{"compound": "Y3Pd3Zn", "space_group": "Cmcm", "method": "DFT (r2SCAN)", "lightness (L*)": 80, "a* (CIELAB colour)": -3, "b* coordinate in CIELAB colour space": 17, "chroma in the CIE L*a*b* colour space": 17}
{"compound": "Cu6ZnSi", "space_group": "P-6m2", "method": "DFT (r2SCAN)", "lightness (L*)": 83, "a* (CIELAB colour)": 2, "b* coordinate in CIELAB colour space": 11, "chroma in the CIE L*a*b* colour space": 11}
{"compound": "ScPdCu", "space_group": "#63", "method": "DFT (r2SCAN)", "lightness (L*)": 73, "a* (CIELAB colour)": 7, "b* coordinate in CIELAB colour space": 2, "chroma in the CIE L*a*b* colour space": 8}
{"compound": "PrHg", "space_group": "#221", "method": "DFT (r2SCAN)", "lightness (L*)": 79, "a* (CIELAB colour)": 2, "b* coordinate in CIELAB colour space": 1, "chroma in the CIE L*a*b* colour space": 2}
{"compound": "Sc₂Pt₂Zn₁₅", "space_group": "#166", "method": "DFT (r2SCAN)", "lightness (L*)": 79, "a* (CIELAB colour)": 1, "b* coordinate in CIELAB colour space": 6, "chroma in the CIE L*a*b* colour space": 7}
{"compound": "Ce₃B₂N₄", "space_group": "#71", "method": "DFT (r2SCAN)", "lightness (L*)": 67, "a* (CIELAB colour)": -4, "b* coordinate in CIELAB colour space": 4, "chroma in the CIE L*a*b* colour space": 6}
{"compound": "AgSbTeSe", "space_group": "#8", "method": "r2SCAN+rVV10", "lightness (L*)": 80, "a* (CIELAB colour)": 1, "b* coordinate in CIELAB colour space": 7, "chroma in the CIE L*a*b* colour space": 7}
{"compound": "Sr₂NiCu₃Sb₄", "space_group": "#115", "method": "DFT (r2SCAN)", "lightness (L*)": 69, "a* (CIELAB colour)": -3, "b* coordinate in CIELAB colour space": -6, "chroma in the CIE L*a*b* colour space": 7}
{"compound": "antiperovskite Mn3CuN", "space_group": "Pm-3m", "method": "DFT (r2SCAN)", "lightness (L*)": 74, "a* (CIELAB colour)": -3, "b* coordinate in CIELAB colour space": 7, "chroma in the CIE L*a*b* colour space": 8}
{"compound": "Mg₂Au₃", "space_group": "#139", "method": "DFT (r2SCAN)", "lightness (L*)": 91, "a* (CIELAB colour)": -1, "b* coordinate in CIELAB colour space": 6, "chroma in the CIE L*a*b* colour space": 7}
{"compound": "MgNbIrCu", "space_group": "F-43m", "method": "DFT (r2SCAN)", "lightness (L*)": 79, "a* (CIELAB colour)": 6, "b* coordinate in CIELAB colour space": 3, "chroma in the CIE L*a*b* colour space": 7}
{"compound": "ScCu₆Ga₄", "space_group": "#187", "method": "DFT (r2SCAN)", "lightness (L*)": 82, "a* (CIELAB colour)": 0.00, "b* coordinate in CIELAB colour space": 4, "chroma in the CIE L*a*b* colour space": 4}
{"compound": "La₂NiAl₁₀", "space_group": "#139", "method": "DFT (r2SCAN)", "lightness (L*)": 82, "a* (CIELAB colour)": 0.00, "b* coordinate in CIELAB colour space": 3, "chroma in the CIE L*a*b* colour space": 3}
{"compound": "LaY₂ScBi₄", "space_group": "#10", "method": "r2SCAN+rVV10", "lightness (L*)": 71, "a* (CIELAB colour)": 1, "b* coordinate in CIELAB colour space": -1, "chroma in the CIE L*a*b* colour space": 1}
{"compound": "TiMo4Al", "space_group": "C2/m", "method": "DFT (r2SCAN)", "lightness (L*)": 80, "a* (CIELAB colour)": 0.00, "b* coordinate in CIELAB colour space": 0.00, "chroma in the CIE L*a*b* colour space": 0.00}
{"compound": "CuIn₃", "space_group": "#62", "method": "DFT (r2SCAN)", "lightness (L*)": 95, "a* (CIELAB colour)": 0.00, "b* coordinate in CIELAB colour space": 0.00, "chroma in the CIE L*a*b* colour space": 0.00}
{"compound": "LaYZnAl", "space_group": "#216", "method": "DFT (r2SCAN)", "lightness (L*)": 80, "a* (CIELAB colour)": 1, "b* coordinate in CIELAB colour space": -4, "chroma in the CIE L*a*b* colour space": 4}
{"compound": "Sc₃Cu₄Sn₂Si₂", "space_group": "#71", "method": "DFT (r2SCAN)", "lightness (L*)": 76, "a* (CIELAB colour)": 1, "b* coordinate in CIELAB colour space": -2, "chroma in the CIE L*a*b* colour space": 2}
{"compound": "CuFeO", "space_group": "P4/nmm", "method": "DFT (r2SCAN)", "lightness (L*)": 71, "a* (CIELAB colour)": 1, "b* coordinate in CIELAB colour space": -9, "chroma in the CIE L*a*b* colour space": 9}
{"compound": "La3IrIn3Ge2", "space_group": "P-62m", "method": "DFT (r2SCAN)", "lightness (L*)": 76, "a* (CIELAB colour)": 1, "b* coordinate in CIELAB colour space": -2, "chroma in the CIE L*a*b* colour space": 3}
{"compound": "Sc3MgGa12", "space_group": "P4/mmm", "method": "DFT (r2SCAN)", "lightness (L*)": 89, "a* (CIELAB colour)": -1, "b* coordinate in CIELAB colour space": 0.00, "chroma in the CIE L*a*b* colour space": 1}
{"compound": "Am2CrGa6", "space_group": "Fm-3m", "method": "DFT (r2SCAN)", "lightness (L*)": 79, "a* (CIELAB colour)": -2, "b* coordinate in CIELAB colour space": 5, "chroma in the CIE L*a*b* colour space": 5}
{"compound": "TaW7", "space_group": "Im-3m", "method": "DFT (r2SCAN)", "lightness (L*)": 79, "a* (CIELAB colour)": 2, "b* coordinate in CIELAB colour space": 2, "chroma in the CIE L*a*b* colour space": 3}
{"compound": "Pt₆InSb", "space_group": "#123", "method": "DFT (r2SCAN)", "lightness (L*)": 83, "a* (CIELAB colour)": -3, "b* coordinate in CIELAB colour space": 2, "chroma in the CIE L*a*b* colour space": 3}